First-principles data

Within DD-PBE0 on HSE06 geometries, the (Y_Hf–Y_Hf) defect complex in monoclinic HfO2 (space group P2_1/c, No. 14) (charge -1, spin 1/2, about C1 symmetry, nucleus: Hf with 7 O at 2.04 to 2.26 Å, 3.89 Å from the atom with the most spin) (remark: a lower, rearranged state exists; the isotropic part lacks core polarization) is found to have an isotropic hyperfine coupling constant of ¹⁷⁷Hf of -2.98 MHz and a ¹⁷⁷Hf anisotropic hyperfine parameter b (A∥ = a + 2b) of -0.06 MHz.
Within rev-vdW-DF2, the reaction SiI2OCH(CH3)2* → CH3CH(CH3)O* + SiI2* on Si/Ti-terminated Ti5Si3(0001) (remark: this method missed its lab check; the program warned about an electronic state; the saddle has no imaginary mode on a rigid slab) is found to have an activation energy (E_a) relative to the adsorbed reactant state of 1.00 eV.
Within r²SCAN, an extra Ca atom in phosphosilicate glass with one P to eight Si (for q = 0, averaged over cells with only the lowest-energy site of each counted) (remark: the glass is a bond-switching model) is found to have a Bader charge of Ca of 1.64 e and a total magnetisation of 0.0 μB.
Within RPBE//r2SCAN+rVV10, the reaction BH3 → BH2* + H* (dissociative adsorption) on bare Pt(111) (1.07 nm² cell) (remark: not checked against measurements; its electronic state is in doubt; other bonds change too) is found to have a reaction energy relative to the separated reactants of -2.23 eV.
gas-phase ligand exchange between RhCl(CO)2 and Ga(CH3)3 to form Rh(CH3)(CO)2 and Ga(CH3)2Cl was studied in CCSD(T)//ωB97X-D3(BJ) (remark: not checked against measurements), where its molar reaction enthalpy Δ_rH at T = 298 K equals -8.3 kJ mol⁻¹.
The (Ga_Zr–Nb_Zr) defect complex in m-ZrO2 (charge +1, spin 1/2, about C1 symmetry, nucleus: Zr with 7 O at 2.04 to 2.31 Å, 2.31 Å from the atom with the most spin) was studied in DD-PBE0 on HSE06 geometries (remark: a lower, rearranged state exists), where its quadrupole interaction constant eQV_zz/h for zirconium-91 equals -30.4 MHz and its spin density integrated over the atom's Voronoi cell equals -0.010 electrons.
Within PBE0-D3(BJ)/SMD//B3LYP-D4, the breaking of the Ge-O bond in a cluster model of GeO, Ge(OH)-OGeOH, by aqueous H2O2 along a pathway that preserves the latter's O-O bond (3 extra explicit H2O, [etchant] = 1 M, associative pathway) (remark: this method missed its lab check; no saddle was found, so a constrained structure stands in for it) is found to have a free energy of the Ge–O bond-forming transition state TS1 relative to the isolated reactants at 25 °C of 28.4 kJ mol⁻¹ and a Gibbs energy of the third transition state relative to the separated reactants (Ge-O forms and Ge-O breaks, 25 °C) of 29.4 kJ/mol.
Within PBEsol on rescaled r2SCAN geometries, a free-standing (100) slab, 0.69 nm thick, of NbAs (space group I4_1md, No. 109) (4 atomic layers thick, top surface covered by an ordered fluorine overlayer at 2.4 atoms nm⁻², T = 300 K, current ∥ [001]) (remark: not checked against measurements; a slightly lower magnetic state may exist) is found to have a ballistic conductance per unit width for a Fermi level shift of -0.2 eV of 0.984 G₀/nm, a ballistic conductance per unit width for a Fermi level shift of -0.1 eV of 1.47 G₀/nm, a ballistic conductance per unit width for a Fermi level shift of +0.1 eV of 1.95 G₀/nm and a ballistic conductance per unit width for a Fermi level shift of +0.2 eV of 1.76 G₀/nm.
A surface O atom (bonded to H and Si, and to Hf of the adsorbate; donating an H bond to O; 3.8 Å below the adsorbate-free surface's top heavy atom) beside reacted Hf(OMe)4 (turned into C4H13HfO4 (with H from the slab, on O)) on amorphous SiO2 slab with 2.1 –OSiMe3/nm² and 2.1 OH/nm² on its surface (adsorption density 0.69 nm⁻²) was studied in r2SCAN ΔSCF on r2SCAN+rVV10 geometries (remark: its lab check passed, but had no case like this; one small patch, and a learned potential made the glass; the surface is metastable, as it has a lower form; other products may be lower), where its BE(O 1s) relative to E_vac of the surface prior to adsorption (single-line experimental calibration) equals 538.42 eV, its binding energy offset of the oxygen 1s photoemission peak from the substrate's own peak equals 0.84 eV, its initial-state contribution to the O 1s core-level shift relative to the substrate peak equals 0.69 eV and its ΔBE_final(O 1s) vs. substrate peak equals 0.15 eV.
Within PBEsol, the band of the symmetric C-H stretch of CH3 bonded to Al (the lower in wavenumber of 2 such; one mode per cell) at the reacting site before the step AlMe2* → AlMe* + Me* (earlier: AlMe3 monomer dissociates at its bond to Me) on bare surface of amorphous InGaZnO4 (1.2 nm² surface cell) (remark: not checked against measurements; one small patch, and a learned potential made the glass) is found to have a per-cell infrared absorption intensity for light polarized normal to the surface of 4.2 km/mol.
Within r²SCAN, an O atom (bonded to 1 In and 2 Ga; 3.04 Å from the defect) at an O vacancy holding one H (charge +1; as H on metal; the missing O was bonded to 2 In and 1 Ga; nearest metals Ga at 2.0 Å, In at 2.1 Å, In at 2.2 Å, In at 3.4 Å and In at 3.6 Å) in amorphous In-Ga mixed oxide with a molar In-to-Ga ratio of 2:1 (remark: such values missed their lab check; a learned potential made the glass; includes a lasting rearrangement of the glass) is found to have a C_Q(¹⁷O) of 6.11 MHz and an EFG tensor asymmetry of 0.54.
the reaction NiCp(NO)(g) + 1/3 Si3H8(g) → NiSi(s) + 2/3 CpH(g) + 1/6 CH2CHCCH(g) + CO(g) + NH3(g) was studied in r2SCAN+rVV10//rev-vdW-DF2 (remark: this method missed its lab check, putting depositions too far uphill), where its electronic contribution to the reaction energy equals -2.75 eV, its ΔG_rxn (200 °C, each gas at 1 bar) equals -3.66 eV, its ΔG_rxn (300 °C, each gas at 1 bar) equals -3.88 eV and its ΔG_rxn (400 °C, each gas at 1 bar) equals -4.09 eV.
A lattice In atom given an initial recoil energy in InP (space group F-43m, No. 216) (primary knock-on atom with 4 bonds to P, initial kinetic energy 15.7 eV, directed along [0.27 -0.77 1], 48° from head-on with a bonded neighbor, aimed 1.0 Å wide of the In atom 4.0 Å ahead, one 144-atom simulation at 0 K) was studied in r2SCAN molecular dynamics, where its time of maximum potential energy equals 195.7 fs, its distance between the recoiling atom and its original site at the time of maximum PE equals 4.15 Å, its minimum In–In pair separation r_min attained in the simulation box equals 2.24 Å, its closest approach between any indium atom and any phosphorus atom in the cell equals 2.15 Å and its minimum P–P pair separation r_min attained in the simulation box equals 2.95 Å.
Within HSE06 on r2SCAN geometries, an O atom (neighbours Ga at 1.86 Å (which has 4 O), In at 2.09 Å (5 O), In at 2.22 Å (5 O); 2.57 Å from the defect) at an O vacancy (charge 0; the missing O was bonded to 3 In and 1 Ga; nearest metals Ga at 1.6 Å, In at 2.0 Å, In at 2.3 Å, In at 2.7 Å and Ga at 3.4 Å) in amorphous In-Ga mixed oxide with a molar In-to-Ga ratio of 3:1 (remark: such values missed their lab check; a learned potential made the glass; it may ionize in a larger cell) is found to have a C_Q(¹⁷O) of 5.43 MHz and an EFG tensor asymmetry of 0.45.
Within r2SCAN+rVV10, the reaction O-H* + Si2Cl6 → O-Si(SiCl3)Cl2* + HCl (first ligand exchange; SiCl3 = trichlorosilyl) on chlorinated α-Al2O3(0001) with 5.1 terminal Cl and 5.1 bridging OH per nm² (cell area 1.37 nm²) (remark: this method missed its lab check on barriers) is found to have an E(TS) − E(adsorbed reactants) of 3.01 eV, an E_TS relative to the separated reactants of 2.70 eV, an E(TS) − E(adsorbed products) of 0.74 eV and a largest energy rise from any state to any later state along the reaction coordinate, including product desorption of 3.01 eV.
A Si atom (bonded to 2 H and 2 N, and to Si of the surface) of intact adsorbed SiH2(NEt2)2 on bare Si(100) slab with p(2×2) dimer buckling (adsorption density 0.42 nm⁻²) was studied in PBEsol ΔSCF on r2SCAN+rVV10 geometries (remark: not checked against measurements; partly dissociated, with a bond stretched by over 18%; at best metastable, as a reacted form is lower), where its ΔE_B Si 2p3/2 relative to SiH2(NEt2)2 in the gas phase, Si with 2 H and 2 N neighbours equals -0.73 eV.
Within B3LYP-D4/C-PCM, the first transition state in the aqueous cleavage of the Si-Si bond of SiH3-SiH3 (a cluster model of silicon) by HF2⁻ (4 further explicit waters, etchant at 1 mol/L, associative path; at this point: Si-F forms) is found to have a Si–Si_LG distance (LG: leaving group) of 2.337 Å, an imaginary frequency magnitude of 78 cm^-1, a length of the forming Si–F bond of 2.246 Å and a bond angle between the attacking and departing groups of 77 °.
Within r2SCAN with HSE06 band edges, an As_i center in Zn4SeS3 (space group P-43m, No. 215) (ordered alloy, at the chemical-potential limit that minimizes the defect formation energy, μ_As = 0 eV referenced to the element) (remark: a lower state may be missing; the guest may have taken a host atom's site; an unsure finite-size correction; not checked against measurements) is found to have a formation energy at the VBM for charge state +3 of 1.27 eV.
Within HSE06, the (Ga_Si–V_Si) defect complex in 4H-SiC (hh configuration (hexagonal Si site + hexagonal Si site), total magnetic moment 2 μB for q = -1 and 3 μB for q = -2) (remark: the same atoms are lower as another defect; the spin is unsure; may be a broken-symmetry spin state; the pair isn't bound at some charges; such barriers missed their lab check, and real ones can be far lower) is found to have a height of the crossing point above the initial-state minimum in the configuration coordinate diagram, electron capture at q = -1 of 1.53 eV, a Marcus-theory energy barrier to electron capture, initial charge -1 of 1.49 eV and a Marcus barrier height for hole trapping at the defect with charge -2 of 2.49 eV.
Within RPBE + harmonic transition-state theory on rescaled rev-vdW-DF2 geometries and vibrations, H diffusion in Rh toward the stepped (211) surface (H overlayer of 9.9 nm⁻² (7/cell), least-bound adatom moving from its lowest-energy site at 2.15–4.3 Å depth to its lowest-energy site at ≤ 2.15 Å, the rest remaining on the surface, no tunnelling correction) (remark: not checked against measurements) is found to have a decimal logarithm of the rate constant k in reciprocal seconds at 200 °C of 8.4, a decimal logarithm of the rate constant k in reciprocal seconds at 300 °C of 9.1 and a decimal logarithm of the rate constant k in reciprocal seconds at 400 °C of 9.7.
Within DD-r2SCAN, the (Cl_O–Mg_Ga) defect complex in beta-Ga2O3 (lowest-energy configuration for each charge state) (remark: not checked against measurements) is found to have a relaxation volume of the defect with charge 0 of 11.8 Å^3, a formation energy sensitivity to equibiaxial tensile strain in the (001) plane for the defect with charge 0, ∂E_form/∂ε of -157 meV/% and a strain coefficient of the formation energy for uniaxial stress along [100], tension positive, charge state q = 0 of -29 meV/%.
The recoil ejection of AlO from the surface of initially clean Al(111) surface with O at a coverage of 3.6 × 10¹⁴ cm⁻² (kick along the outward normal to the entire AlO group with the ligands it shares with neighbours, 6 Al–Al, 1 Al–O and 2 O–Al surface bonds, Al 0.61 Å beneath the top atom, cell area 0.83 nm², 0 K) was studied in r²SCAN (remark: this method missed its lab check on differences between elements' cohesive energies), where its neutral AlO removal energy at frozen geometry equals 7.90 eV.
the elementary step Mo(CH2CHCHCH2)3* + O* ⟶ Mo(CH2CHCHCH2)2* + CH2CHCH(CH2)O* on O-precovered Mo(110) at 9.1 O per nm² (supercell area of 1.75 nm²) was studied in harmonic transition-state theory on rev-vdW-DF2 (remark: this method missed its lab check on clean surfaces' barriers; the barrier may be too high, as the path starts above the reactants' lowest state; the layer rearranges into a higher form than its reference, and a lower one may exist; only an estimate, as no saddle converged; may be too fast, as any rise to the separated fragments isn't counted), where its common logarithm of the rate constant of the forward reaction in s⁻¹ per site, at 200 °C and unit coverages equals -22.8, its common logarithm of the rate constant of the forward reaction in s⁻¹ per site, at 300 °C and unit coverages equals -16.1 and its common logarithm of the rate constant of the forward reaction in s⁻¹ per site, at 400 °C and unit coverages equals -11.4.
An O atom (neighbours Ga at 1.87 Å (which has 4 O), Zn at 1.90 Å (4 O), Zn at 2.03 Å (4 O); 3.64 Å from the defect) at an O vacancy (charge 0; the missing O was bonded to 1 Ga and 2 Zn; nearest metals Zn at 1.3 Å, Ga at 1.6 Å, Zn at 2.2 Å, Zn at 3.4 Å and Ga at 3.4 Å) in amorphous Ga-Zn oxide (Ga:Zn = 1:2) was studied in r²SCAN (remark: not checked against measurements; a learned potential made the glass; with the core hole its sign may differ), where its initial-state O 1s core-level binding energy shift relative to the O average in the defect-free film equals -0.59 eV and its defect-induced initial-state shift in the O 1s binding energy of the same atom equals -0.65 eV.
CpH adsorbed on Al-terminated NiAl(100) was studied in optB88-vdW//rev-vdW-DF2 (remark: the same calculation in rev-vdW-DF2 missed its lab check on binding energies), where its harmonic ΔG_ads at 200 °C, 10 Pa equals -1.37 eV, its harmonic ΔG_ads at 300 °C, 10 Pa equals -1.08 eV and its harmonic ΔG_ads at 400 °C, 10 Pa equals -0.79 eV.
Within r2SCAN on HSE06 geometries, the (Cd_Ga–Li_i) defect complex in α-GaN (charge +1, spin 1/2, about Cs symmetry, nucleus: N with 4 Ga at 1.94 to 1.95 Å, 2.98 Å from the atom with the most spin, mean of 2 alike) (remark: in a test radical the isotropic part was over 25% off the all-electron value) is found to have an isotropic hyperfine parameter A_iso of ¹⁴N of 3.39 MHz and a nitrogen-14 anisotropic hyperfine parameter (A∥ − a)/2 of 2.87 MHz.
isolated Sn(ads) at step B (triangular microfacet) of Ru(0001) was studied in RPBE (remark: the same calculation in r2SCAN+rVV10 missed its lab check on barriers), where its hop barrier on the terrace at the top of the step equals 0.105 eV, its E_a for hopping along the step foot equals 0.314 eV, its descent saddle-point energy for the hop mechanism, relative to the upper-edge adsorption site equals 0.484 eV, its Ehrlich-Schwoebel (ES) barrier, hopping mechanism, as descent saddle minus terrace saddle equals 0.479 eV, its push-out barrier for step descent, from the upper edge equals 0.824 eV and its Schwoebel barrier for exchange at the step edge (descent saddle less terrace saddle) equals 0.819 eV.
Within RPBE on rescaled rev-vdW-DF2 geometries, Rh on one top-plane Si site of the Si-terminated hexagonal MoSi2(10-11) surface (remark: the same calculation in rev-vdW-DF2 missed its lab check on pure metals) is found to have a substitution energy E_sub (Rh on the Si site, elemental solid reference states) of 0.61 eV and a segregation energy ΔE_seg referenced to a like site 4.5 Å beneath the surface (negative values favour this site) of -0.78 eV.
Be+Hf co-substituted GaN in the zinc blende structure (cation site fractions: Be 25%, Hf 25%) (stress-free, Ga24Be12Hf12N48 SQS supercell, one configuration) was studied in r2SCAN+rVV10 (remark: the same calculation in HSE06 missed its lab check), where its calculated E_gap (counting any defect levels) equals 2.45 eV.
Li on Ta's site in TaN (space group P-6m2) was studied in PBEsol on r2SCAN geometries (remark: not checked against measurements; a structure wasn't relaxed in its final electronic state), where its dissolution energy of Li with elemental bulk Li and Ta as reference states equals 2.30 eV.
The (C_N–Mg_B) defect complex in hexagonal BN (charge state 0, C1 symmetry, experimental lattice parameters) was studied in HSE06, where its mean separation of the defect's carbon atom from 2 neighbouring boron atoms equals 1.470 Å.
Within harmonic transition-state theory on r2SCAN+rVV10//rev-vdW-DF2, dissociation of adsorbed cyclo[CH2CH2CH2CH2CH2] into cyclo[CH2CH2CH2CH2CH]* and H* on Co/Si-terminated CoSi2(110) (remark: the same calculation in rev-vdW-DF2 missed its lab check on barriers) is found to have a 200 °C forward rate constant, log10(k/s⁻¹) of 2.2, a 300 °C forward rate constant, log10(k/s⁻¹) of 3.9, a 400 °C forward rate constant, log10(k/s⁻¹) of 5.2, a log10 k_b (s⁻¹ per site, unit coverages) at 300 °C of 4.3 and a log10 of the reaction probability per gas-surface collision at 300 °C of -6.9.